crystal, symmetry, system, method, remark, result
reaction Ni(Me-amd)2* + O* → Ni(CH3NC(CH3)NCH2)(Me-amd)* + OH* on Ni(111), -, "Me-amd: N,N'-dimethylacetamidinate", harmonic transition-state theory on r2SCAN+rVV10//rev-vdW-DF2, "the same calculation in rev-vdW-DF2 missed its lab check on barriers; its magnetic state may differ from rev-vdW-DF2's; the barrier may be too low, as DFT didn't follow the whole path", "log10 of the forward rate constant in site⁻¹ s⁻¹ at 200 °C and unit coverages 3.8; log10 of the forward rate constant in site⁻¹ s⁻¹ at 300 °C and unit coverages 5.5; log10 of the forward rate constant in site⁻¹ s⁻¹ at 400 °C and unit coverages 6.7; log10 of the site-normalized backward rate constant in s⁻¹ at unit coverages, 300 °C 4.0"
unmodified AlN (10-10) surface, -, "ordered monolayer of the amine C6H7N (R-NH2 → RNH2*, R = phenyl), coverage 3.24 molecules nm⁻², 1 per surface cell", rev-vdW-DF2, "protons moved, so the layer isn't quite the equation's product", avg. no. of bonds to substrate 1 per molecule; d(N_mol–Al_surf) 1.88 angstrom
"Rh(100) slab, initially bare, with Br surface coverage of 10.5 atoms per square nanometre", -, "removal of one surface atom as RhBr3(g), 1.15 nm^2 surface supercell", r2SCAN+rVV10, "not checked against measurements; a rebuilt layer, which a real surface needn't reach; an upper bound; r2SCAN+rVV10's magnetism here may be an artefact", "energy cost of removal at the easiest site found, with any ligands abstracted from the surface 3.08 eV"
4H-silicon carbide, P6_3mc, "substitutional vanadium impurity at the Si site paired with a substitutional As impurity at the Si site, polytype: 4H, defect charge: +1, total spin: 1/2, sites: hexagonal Si and quasi-cubic Si, approx. defect point group: Cs", DD-PBE0 on HSE06 geometries, -, total spin population on the As atoms 0.02 electrons; total spin population on the C atoms -0.04 electrons; total spin population on the Si atoms 0.06 electrons; total spin population on the V atoms 0.97 electrons
the reaction Ru(MeCp)2* → Ru(cyclo[C(CH2)CHCHCHCH])(MeCp)* + H* on Ru(0001) precovered with 1.3 (MeCp) per nm², -, 1.59 nm² cell, harmonic transition-state theory on optB88-vdW//rev-vdW-DF2, "the same calculation in rev-vdW-DF2 missed its lab check on clean surfaces' barriers; any barrier to entering the layer is left out; may be too fast, as any rise to the separated fragments isn't counted", "log₁₀ of the reaction probability per gas-surface collision at 300 °C, without blocking by the layer -0.6"
polar orthorhombic (Pca21) Hf0.25Zr0.75O2 with Al on 6.25% of the cation sites and compensating vacancies on 1.56% of the O sites, -, "stress-free, one quasi-random Zr23Hf7Al2O63 cell, single domain, axis 1 the long one and 3 along the polarization as counted from fluorite", DFT (r2SCAN), not checked against measurements, 31 component of the piezoelectric stress tensor e -1.54 C/m²; 32 component of the piezoelectric stress tensor e -1.66 C/m²; 15 component of the piezoelectric stress tensor e -0.22 C/m²; 24 component of the piezoelectric stress tensor e 1.03 C/m²
clean β-Si3N4(0001) slab, -, "surface Si atom (bonded to 3 N, and to N of the adsorbate; 0.3 Å below the adsorbate-free surface's top heavy atom) beside reacted SiMe3(NHSiMe3) (split into C5H16NSi2 (on N and Si) and CH3 (on Si)), θ = 0.67 nm⁻²", PBEsol ΔSCF on r2SCAN+rVV10 geometries, "its lab check passed, but had no case like this; the surface is metastable, as it has a lower form; other products may be lower", "Si 2p3/2 core ionization energy (relative to the vacuum level of the surface with no adsorbate, calibrated using one experimental peak) 106.79 eV; Si 2p3/2 BE shift from the substrate signal 0.06 eV"
a-Ga-Zn-O (cation ratio Ga:Zn = 1:5), -, "O atom (bonded to 2 Ga and 1 Zn; 2.98 Å from the defect) at an O vacancy holding one H (charge +1; as H on metal; the missing O was bonded to 1 Ga and 3 Zn; nearest metals Ga at 1.8 Å, Zn at 2.0 Å, Zn at 2.5 Å, Zn at 2.7 Å and Ga at 3.2 Å)", HSE06 on r2SCAN geometries, such values missed their lab check; a learned potential made the glass, ¹⁷O quadrupolar coupling constant C_Q 5.19 MHz
"H atom transfer from adsorbed AlH(CH3)2Cl to the Al-terminated Ni2Al3(10-11) surface, leaving Al(CH3)2Cl*", -, -, r2SCAN+rVV10//rev-vdW-DF2, the same calculation in rev-vdW-DF2 missed its lab check, "intrinsic activation energy of the surface step, from the adsorbed reactant 0.42 eV"
amorphous Al2O3 surface model (OH coverage = 7.2 nm⁻²), -, "band of the bend of OH bonded to Al and Hf (one mode per cell) at the reacting site after the step O-H* + HfCl4 → O-HfCl3* + HCl, supercell cross-section 1.1 nm²", r2SCAN+rVV10, "such values missed their lab check in r2SCAN+rVV10; one small patch, and a learned potential made the glass; other bonds also changed, which the equation doesn't show; the product may have lower forms", harmonic vibrational frequency 863 cm⁻¹
aqueous-phase reaction of H2O with Si(OH)3-Si(SiH3)3 (Si cluster model) that breaks the Si-Si bond, -, "associative pathway in pure water, 3 extra explicit H2O", PBE0-D3(BJ)/SMD//B3LYP-D4, this method missed its lab check, "effective activation Gibbs energy at 25 °C (maximum rise above the lowest preceding minimum, reactants included) 65.4 kJ mol⁻¹; log10(k_Eyring/s⁻¹) per bond at 25 °C in pure water 1.3"
a-In-Ga-O (cation ratio In:Ga = 1:1), -, "In atom (bonded to 6 O at 2.13 to 2.28 Å), quenched structure 7, no defects", r2SCAN with semicore states, "such values missed their lab check, which had only other elements; a learned potential made the glass", nuclear quadrupole interaction constant C_Q(¹¹⁵In) 143 MHz
Pt2Al3, P-3m1, "free-standing 0.52 nm thick (0001) film, 5 atomic layers, both faces Al-terminated and cut 0.97 Å above the next Pt layer, 300 K, current along [1-100]", RPBE on rescaled r2SCAN geometries, not checked against measurements, "conductance per unit width in the ballistic limit 4.40 G₀/nm; ballistic electrical conductance divided by cross-section area 0.648 ×10¹⁵ S/m²; ballistic G/A as a fraction of the bulk value 1.36; conductivity ratio σ/σ_bulk assuming equal, constant relaxation times 1.17"
α-cristobalite SiO2(101) with 4.9 single silanols per nm², -, "band of the antisymmetric Hf-N stretch of N bonded to two C and Hf (mixed with the rock of CH3 bonded to N; symmetric N-C stretch of CH3 bonded to N; one mode per cell) at the reacting site after the step O-H* + HfCp(NMe2)3 → O-Hf(NMe2)3* + CpH, 1.6 nm² cell", r2SCAN+rVV10, such values missed their lab check in r2SCAN+rVV10; the product may have lower forms, harmonic vibrational frequency 529 cm⁻¹; harmonic wavenumber with deuterium substituted for hydrogen 468 cm⁻¹
splitting of surface-bound N2O into surface-bound NO and N on the molybdenum (110) surface already carrying 2.3 ethylcyclopentadienyl ligands per square nanometer, -, cell cross-section 1.75 nm^2, harmonic transition-state theory on r2SCAN+rVV10//rev-vdW-DF2, the same calculation in rev-vdW-DF2 missed its lab check on clean surfaces' barriers, "log10 of the site-normalized backward rate constant in s⁻¹ at unit coverages, 300 °C -7.9; log₁₀ of the reaction probability per gas-surface collision at 300 °C, without blocking by the layer 0.0"
atomic oxygen adsorbed on the Ir(211) surface at a cyclopentadienyl precoverage of 1.6 nm⁻², -, cell cross-section 1.82 nm^2, rev-vdW-DF2, -, shortest O–Ir bond length between adsorbate and surface 1.92 angstrom
N dangling bond (backed by three Si) near the interface of Si3N4 on Si(111), -, "5.2 Å into the amorphous Si3N4 from interface 1, total charge 0, reaction: N-H + H′2 → N-H′ + HH′", HISS + transition-state theory with a kT/h prefactor, "one path at one site in one model; more than one step, with one saddle converged; not checked against measurements", "common logarithm of the forward rate coefficient in s⁻¹, with zero-point correction, at 125 °C -7.7; common logarithm of the forward rate coefficient in s⁻¹, with zero-point correction, at 400 °C 1.0; log10 k_−1 (k_−1 in s⁻¹, reverse step, ZPE-corrected) at 125 °C -7.7; log10 k_−1 (k_−1 in s⁻¹, reverse step, ZPE-corrected) at 400 °C 1.0"
Co(EtCp)2 adsorbed on Si-terminated CoSi2(111) precovered with 8.1 H per nm², -, cell cross-section 1.49 nm^2, RPBE//rev-vdW-DF2, the same calculation in rev-vdW-DF2 missed its lab check on clean surfaces; the layer has a lower arrangement that the search missed, adsorption energy (negative values indicate binding) 0.00 eV
diffusion of the Si self-interstitial along the coincidence interface of Si-terminated NiSi2(111) with N-terminated TiN(111), -, "7:12 coincidence cell, rotation angle 10.9°, TiN strained by -2.8% and -2.8%", DFT (r2SCAN), "this method missed its lab check; an idealized interface; the defect's lowest form includes an antisite, and might come apart", segregation energy relative to the same defect in bulk NiSi2 (negative = favourable) -4.10 eV
zinc-blende gallium arsenide, -, "vacancy–B defect pair (V_Ga–B_Ga), charge 0, spin 3/2, about Cs symmetry, nucleus: B with 4 As at 2.13 to 2.16 Å, part of the defect, 2.13 Å from the atom with the most spin", hybrid DFT (HSE06), the ground state is unsure; in a test radical the isotropic part was over 25% off the all-electron value, ¹¹B Fermi contact term A_iso -2.22 MHz; dipolar hyperfine coupling T of ¹¹B (A∥ = a_iso + 2T) 0.56 MHz
amorphous indium gallium zinc oxide with an atomic ratio of In:Ga:Zn = 2:3:1, -, "O atom (neighbours Ga at 1.88 Å (which has 5 O), Ga at 1.88 Å (4 O), In at 2.15 Å (6 O), Zn at 2.33 Å (5 O)), defect-free, melt-quenched sample 6, broadened by 1 eV, energy scale aligned to the experimental peak of ZnO", r2SCAN with a full core hole, such values missed their lab check; a learned potential made the glass, "E_onset (O K-edge, σ = 0.25 Mb) 532.95 eV; normalized first moment of the O K-edge XAS spectrum over 528–548 eV 538.55 eV; energy position of peak 1 of 2 in the O K-edge X-ray absorption near-edge structure 535.2 eV; photon energy of O K-edge absorption peak 2 of 2 537.7 eV"
non-crystalline In2O3, -, "O atom (bonded to 4 In; 3.59 Å from the defect) at an O vacancy with one H 3.3 Å away (charge -1; as H on metal; the missing O was bonded to 3 In; the metals nearest to the vacant site are In at 1.4 Å, In at 1.9 Å, In at 2.3 Å, In at 3.1 Å and In at 3.8 Å)", DFT (r2SCAN), "such values missed their lab check; a learned potential made the glass; metals trap two of the electrons, and in HSE06 such forms are almost never as stable as charge +1", ¹⁷O quadrupolar coupling constant C_Q 2.49 MHz; asymmetry parameter η of the electric field gradient tensor 0.09
monoclinic hafnia, -, "H–S defect pair (H_i–S_O), O sublattice position coordinated by 3 Hf atoms, mean separation 2.08 Å, total spin magnetization 0 μB (charge state +3), 1 μB (charge state +2)", HISS, it has rearranged away from the named sites; a lower electronic state was found; one charge is never the lowest (negative U); such values missed their lab check, vertical emission energy for radiative capture of an electron by the defect in charge state +3 1.18 eV; vertical photoionization energy for electron emission from charge state +2 6.40 eV
amorphous indium gallium zinc oxide with an atomic ratio of In:Ga:Zn = 3:2:1, -, "O atom (neighbours Ga at 1.92 Å (which has 3 O), In at 2.13 Å (6 O), In at 2.16 Å (5 O); 3.0 Å from the defect) at an O vacancy (charge 0; the missing O was bonded to 3 In and 1 Ga; nearest metals Ga at 1.4 Å, In at 1.8 Å, In at 2.3 Å, In at 2.9 Å and Ga at 3.7 Å)", r2SCAN with half a core hole, such values missed their lab check; a learned potential made the glass; the structure isn't a minimum in HSE06, "ΔE_onset (O K-edge XAS, relative to the same atom without the defect) -0.70 eV; O K-edge absorption centroid shift relative to the same atom without the defect 0.06 eV"
(-111) surface of HfF4, -, "reaction HfCl3* + F* + SiCl4(g) → HfCl4* + SiFCl3(g) at a top Hf atom (originally bonded to 6 F), 1.78 nm^2 surface supercell", rev-vdW-DF2//r2SCAN+rVV10, not checked against measurements; a state may be metastable, ΔE of ligand uptake 0.29 eV
boron nitride, F-43m, "Mg interstitial at the perfect screw (0°) dislocation, Burgers vector 1/2⟨110⟩, line along ⟨110⟩, lowest-energy core found, one defect per 10.2 Å of dislocation line", DFT (r2SCAN), -, "shortest bond length of Mg at the dislocation core in the 0 charge state 1.82 angstrom; net atomic charge of Mg at the dislocation core from Löwdin population analysis, charge state 0 1.75 e; distance r from the core center, most stable site, charge state 0 2.6 angstrom; percentage excess in Voronoi volume, in the pristine core, at its preferred site in charge state 0 3.1 %"
gas-phase dissociative ionization e⁻ + LaH(OEt)2 → La(OEt)2 + H⁺ + 2 e⁻, -, -, r2SCAN-D4//ωB97X-D3(BJ), not checked against measurements, 0 K thermochemical threshold energy 16.28 eV
bare hexagonal La2O3(0001), -, "surface O atom (bonded to O and 4 La; 2.3 Å below the adsorbate-free surface's top heavy atom) beside reacted XeF2 (split into Xe (on La) and 2 × F (on La)), coverage 0.83 per nm²", r2SCAN ΔSCF on r2SCAN+rVV10 geometries, "its lab check passed, but had no case like this; the substrate's O line converged slowly; other products may be lower; a little less sure, as it converged slowly", O 1s BE shift from the substrate signal 2.98 eV; final-state component of the O 1s CLS (referenced to the substrate line) 0.49 eV
gallium-doped tetragonal ZrO2 (space group P42/nmc) with Ga on 6.25% of its cation sites and compensating vacancies on 1.56% of its O sites, -, "Zr30Ga2O63 SQS supercell, one configuration, matched to the polar phase's (001) plane at 0% biaxial strain, own lowest-energy orientation", r2SCAN+rVV10, this method missed its lab check, ΔE vs. polar Pca21 film -0.5 meV per formula unit
reaction Ti(N(CH3)2)2Cl2(g) + 6 SiHCl3(g) → TiSi2(s) + 3 SiCl4(g) + 2 CH3NCH2(g) + SiCl2(g) + H2(g) + 6 HCl(g), -, -, CCSD(T) with measured sublimation enthalpies and rev-vdW-DF2's formation energy of the solid, -, enthalpy of reaction at 298 K 8.30 eV
amorphous indium gallium zinc oxide with an atomic ratio of In:Ga:Zn = 3:1:1, -, "O atom (neighbours Zn at 1.90 Å (which has 4 O), In at 2.15 Å (5 O), Zn at 2.17 Å (4 O), In at 2.20 Å (5 O); 2.13 Å from the defect) at an O vacancy holding one H (charge +1; as H on metal; the missing O was bonded to 2 In and 2 Zn; nearest metals Zn at 1.5 Å, In at 2.2 Å, In at 2.3 Å, Zn at 2.3 Å and Zn at 3.4 Å)", LAK ΔSCF on r2SCAN geometries, "not checked against measurements; a learned potential made the glass; without the cell's charged background, about 0.2 eV higher per unit of positive charge", oxygen 1s core-level binding energy minus its mean value in the film without defects -0.71 eV
gas-phase ligand-exchange reaction MoH(O)2Br + SiH4 → MoH2(O)2 + SiH3Br, -, -, ωB97X-D3(BJ), -, "r(Mo–Br) of the reacting bond in the first reactant 2.39 angstrom; Mayer bond order of the first reactant's reacting molybdenum–bromine bond 1.03; Hirshfeld stockholder charge of the first reactant's molybdenum atom 0.83 e; bond distance d(Si–H) (reactant 2, reacting bond) 1.48 angstrom; MBO of the reacting Si–H bond in reactant 2 0.96; Hirshfeld charge at the Si center of the second reactant 0.29 e"